DFT results

formula, system, functional, shortest interatomic distance from Ce to the ligand's phosphoryl O [Å], longest bond from Ce to a ligand phosphoryl O [Å], distance from Ce to the nearest coordinated water oxygen [Å], d_max(Ce–OH2) [Å]
[Ce(C2H4O7P2)(H2O)4]⁻(aq), "roughly pentagonal bipyramidal, doublet, ligand bound by 3 phosphoryl O, protonated at alcohol O; ligand, in any protonation state: 1-hydroxyethane-1,1-diphosphonate", B3LYP-D4/C-PCM with no outer waters, 2.345, 2.566, 2.600, 2.643